DFT results

We ran PBEsol on the band of the Si-O stretch of OH bonded to Si (mixed with the antisymmetric Si-O stretch of OH bonded to Si; the higher in wavenumber of 2 such; 3 modes per cell) at the reacting site after the step O-H* + HfCl4 → O-HfCl3* + HCl on (0001) surface of α-quartz SiO2 bearing 9.7 geminal silanols per nm² (cell covering 1.4 square nanometres) (remark: such values missed their lab check in r2SCAN+rVV10; the product may have lower forms) and found that its harmonic band position averaged over modes with intensities as weights is 949 cm⁻¹.